First-principles data

Compound, Method, Pt-N distance (new bond in the first product) [Å], Pt-N Mayer bond order (new bond in the first product), Hirshfeld charge on the Pt in the first product [e], H-C distance (new bond in the second product) [Å], H-C Mayer bond order (new bond in the second product)
gas-phase protolysis Pt(MeCp)(CH3)3 + HN(CH3)2 → Pt(N(CH3)2)(MeCp)(CH3)2 + CH4, ωB97X-D3(BJ), 2.03, 0.78, 0.53, 1.10, 1.00